Formula	Space group	Method	Result
Be3Al2Si6O18	P6/mcc	DFT (r2SCAN)	m*_DOS (electrons) 0.54 m_0; effective conduction band density of states (300 K) 9.9e+18 cm^-3; energy separation to the next conduction band 1.62 eV; effective hole mass 2.5 m_0; hole density-of-states effective mass 4.0 m_0; effective density of states for holes at T = 300 K 2e+20 cm^-3
La2CuInS5	Cmc21	DFT (r2SCAN)	La 5d electron count per atom (filled states) 1.7; La 4f electron count per atom (filled states) 0.2; La 4f-band center vs. VBM (occupied states) -2.38 eV; Cu 3d electron count per atom (filled states) 9.7; Cu 3d-band center vs. VBM (occupied states) -1.94 eV; In 5s electron count per atom (filled states) 0.9
CaSn2Te3	P-3m1	r²SCAN+rVV10	B0 44 GPa
Rb2Li2SiO4	P-1	DFT (r2SCAN)	average atomic basin volume of rubidium from Bader analysis 24.1 Å3; average atomic basin volume of lithium from Bader analysis 3.0 Å3; average atomic basin volume of silicon from Bader analysis 2.9 Å3; average atomic basin volume of oxygen from Bader analysis 17.7 Å3
tetragonal pentatantalum trisilicide	-	DFT (r2SCAN)	B0 230 GPa
C12H8MnN10	P-1	r²SCAN+rVV10	largest on-site spin moment (sphere-integrated) 4.18 μ_B
KC3O3	Fddd	hybrid DFT (HSE06)	calculated electronic band gap 1.8 eV
CsInSnI4	I4mm	r²SCAN+rVV10 shifted to the HSE06 gap	refractive index extrapolated to infinite wavelength 2.53; clamped-ion dielectric permittivity ε(∞) 6.40; n at 589 nm 2.64; double refraction at long wavelengths 0.295; birefringence value (Δn) at λ = 589 nm 0.099; absorption threshold for vertical transitions at α = 1 μm⁻¹ 1.23 eV